DFT results

Calculations on the reaction AlH(CH3)Cl* → Al(CH3)Cl* + H* on Al-terminated Ni2Al3(10-11) with rev-vdW-DF2 (remark: this method missed its lab check) yield a reaction barrier measured from the adsorbed reactant of 0.44 eV and an E_TS − E(gas-phase reactant) of -1.85 eV.
With r²SCAN, we obtain for an O atom (bonded to 1 Ga and 3 Zn; 2.96 Å from the defect) at interstitial H (charge +1; as a hydroxyl; nearest metals Ga at 2.5 Å, Zn at 2.6 Å, In at 3.0 Å, Zn at 3.0 Å and Zn at 3.1 Å) in amorphous 1:3:6 indium-gallium-zinc oxide (remark: such values missed their lab check; a learned potential made the glass) a ¹⁷O quadrupolar coupling constant C_Q of 1.21 MHz and a quadrupole asymmetry parameter η of 0.89.
With rev-vdW-DF2, we obtain for the Co cluster of 2 atoms on β-Si3N4(10-10) carrying 4.5 NH2/nm² and 4.5 NH/nm² (most stable structure located, not reacted with the substrate) (remark: the same calculation in r2SCAN+rVV10 missed its lab check; an atom lies within the surface) a per-atom energy with the bulk metal as zero of 2.91 eV and an energy released per atom on forming the adsorbed cluster from free gas-phase atoms (positive if exothermic) of 2.26 eV.
Calculations on a sulfur-on-carbon substitution neighboring an interstitial fluorine atom (S(C)–F(i)) in 4H-silicon carbide (4H polytype, charge state +1, point group Cs) with HSE06 at r²SCAN's lattice (remark: further local modes may be missing) yield an average distance between the defect F atom and 3 neighboring Si atoms of 1.926 Å.
Calculations on an aluminum-on-yttrium substitution neighboring an aluminum-on-yttrium substitution (Al(Y)–Al(Y)) in bixbyite yttrium oxide (charge -1, spin 1/2, on the Y site with 6 O at a mean 2.28 Å and the Y site with 6 O at a mean 2.28 Å, about C1 symmetry, nucleus: Al with 4 O at 1.81 to 1.89 Å, part of the defect, 6.27 Å from the atom with the most spin) with PBEsol on HSE06 geometries (remark: the isotropic part lacks core polarization) yield an isotropic ²⁷Al HFCC of 1.52 MHz and an axial part b of the aluminum-27 hyperfine interaction (A∥ = A_iso + 2b) of 0.05 MHz.
Calculations on S on Sb's site in free-standing monolayer antimonene (buckled honeycomb) with rev-vdW-DF2 (remark: not checked against measurements) yield a neutral formation energy from α-S and solid Sb of 0.33 eV and a neutral-defect formation energy (μ_Sb from the host monolayer, other species from elemental references) of 0.53 eV.
With optB88-vdW//rev-vdW-DF2, we obtain for RuO4 adsorbed on the Ru/Si-terminated (110) facet of RuSi with CsCl-type structure at an H precoverage of 12.3 per nm² (in-plane cell area 0.97 nm²) (remark: the same calculation in rev-vdW-DF2 missed its lab check on clean surfaces; the surface itself rearranges; the layer rearranges into a higher form than its reference, and a lower one may exist; an adsorbed state may be short-lived) an energy of adsorption (negative = exothermic) of -4.73 eV and a weakening of adsorption relative to the clean surface (positive if weaker) of 0.52 eV.
With HSE06 ΔSCF on r²SCAN geometries, we obtain for an O atom (neighbours Zn at 1.89 Å (which has 3 O), Zn at 1.96 Å (4 O), Zn at 2.00 Å (4 O), Zn at 2.10 Å (4 O); 2.46 Å from the defect) at an O vacancy (charge +2; the missing O was bonded to 1 In, 1 Ga and 2 Zn; nearest metals Ga at 1.9 Å, Zn at 2.3 Å, Zn at 2.3 Å, In at 2.8 Å and Zn at 3.4 Å) in amorphous 1:3:2 indium-gallium-zinc oxide (remark: not checked against measurements; a learned potential made the glass; without the cell's charged background, about 0.2 eV higher per unit of positive charge) an O 1s core-level shift (CLS) from the mean O binding energy in the pristine film of -0.01 eV.
Calculations on an intermediate of the gas-phase ligand exchange Nb(N(CH3)2)5 + AlH(CH3)2 → NbH(N(CH3)2)4 + Al(N(CH3)2)(CH3)2 (in the singlet state, with the new bonds and those yet to be cleaved) with r²SCAN-D4//ωB97X-D3(BJ) (remark: not checked against measurements) yield an enthalpy relative to the separated reactants at 298 K of -141.9 kJ mol⁻¹.
Calculations on vacancy-mediated migration of calcium in dimolybdenum carbide (Mo2C) (space group Pbcn) (substituting for Mo, with an Mo vacancy partner, cell setting a < c < b) with PBEsol on r²SCAN geometries (remark: not checked against measurements) yield a solute–vacancy binding enthalpy at 0 K (positive when the pair is bound) of 1.25 eV.
With r²SCAN, we obtain for monoclinic β-Ga2O3 (C2/m) with 4.17% of the Ga atoms replaced by V (1.6×10²¹ cm⁻³) (periodically repeated neutral dopants, site with 6 O neighbors and point symmetry m, r2SCAN lattice constants of the pristine host, no SOC) (remark: not checked against measurements) a calculated mean energy of the 2nd-lowest spin-majority impurity band within the band gap above the VB edge of 2.30 eV, a calculated lower edge of the second-lowest majority-spin in-gap impurity band relative to the valence band maximum of 2.28 eV, a calculated E_top of the second-lowest majority-spin gap impurity band, referenced to E_V of 2.33 eV, an occupation of the second-lowest majority-spin in-gap impurity band of 100 %, a localisation on V of the next-to-lowest majority-spin impurity band in the gap of 84 % and a weight of the second-lowest majority-spin in-gap impurity band on the atoms neighboring V of 9 %.
Calculations on the reaction of HF with Si(GeH3)(SiH3)(OH)–GeH3 (model compound for SiGe) that cleaves the Si–Ge linkage in aqueous solution (associative attack at 1 molar etchant, with 3 more water molecules included explicitly) with r²SCAN-D4/SMD//B3LYP-D4 (remark: this method missed its lab check; in ωB97M-V/SMD it lies below a neighboring minimum, so is no barrier from that side) yield a Gibbs free energy of the first transition state (Si-F bond formation and 2 H transfers) relative to the separated reactants at 25 °C of 49.5 kJ mol⁻¹.
Calculations on a nickel-on-aluminum substitution (Ni(Al)) in luzonite-type Ga0.75Al0.25As (ordered phase of the alloy) with HSE (remark: this method missed its lab check) yield an upper limit of the stable charge-state range of 0.00 e.
Calculations on solid Rh(C8H13O3)3 (C8H13O3 has SMILES CC([O-])=CC(=O)OC(C)(C)C) (hypothetical molecular crystal isostructural with its iron counterpart, space group P21/c, 4 formula units per primitive cell) with r²SCAN+rVV10//rev-vdW-DF2 (remark: the same calculation in rev-vdW-DF2 missed its lab check on differences between like compounds) yield a magnitude of the static lattice energy (vibrations neglected) of 167.6 kJ mol⁻¹ and a ΔH_subl at 298 K (est., static energy less 2RT) of 162.6 kJ mol⁻¹.
Calculations on an In atom (bonded to 3 I, and to 3 O of the surface) of intact adsorbed InI3 on surface-hydroxylated (0001) α-Al2O3 (areal density of bridging OH = 15.3 nm⁻²) (surface coverage 0.73 nm⁻²) with HSE06 ΔSCF on r²SCAN+rVV10 geometries (remark: not checked against measurements) yield a XPS chemical shift of In 3d5/2 vs. In bonded to 3 I in InI3(g) of -3.28 eV.
Calculations on one impact of a neutral 25 eV Ar atom on hydroxylated m-HfO2 (001) bearing 7.6 bridge-bonded OH groups per nm² (incident along the normal, aimed at a point 0.1 Å from the highest Hf atom, on a line that passes 1.83 Å from O at the top and 1.78 Å from O 0.3 Å below the top, slab at 0 K, depths below the host's highest atom, negative above it) with r²SCAN molecular dynamics (remark: one trajectory, not a mean) yield a projectile's kinetic energy 38.9 fs into the simulation of 9.61 eV, a projectile's kinetic energy 47.9 fs into the simulation of 11.74 eV, a projectile's kinetic energy 56.9 fs into the simulation of 11.96 eV, a projectile's kinetic energy 65.9 fs into the simulation of 11.98 eV and a projectile's kinetic energy 74.9 fs into the simulation of 11.97 eV.